First-principles data

With DFT-HSE06, we obtain for the F self-interstitial in monoclinic sodium hexafluoroscandate a (+/0) defect level above the top of the valence band of 1.00 eV, a (+/0) defect level below the bottom of the conduction band of 8.33 eV, a (0/−) defect level above the top of the valence band of 2.46 eV and a (0/−) defect level below the bottom of the conduction band of 6.87 eV.